First-principles data

| Formula | Case | Theory | Remark | per-molecule reaction energy ΔEr (from the uncoated surface and gaseous reactant, ΔEr < 0 favorable) [eV] |
|---|---|---|---|---|
| clean Cu(111) | ordered monolayer of the thiol C8H18S (R-SH → RS* + ½ H2, R = octyl), grafting density 3.64 molecules/nm², 1 per simulation cell | optB88-vdW on rev-vdW-DF2 geometries | not checked against measurements; without the metal adatoms that real thiolates bind | -1.98 |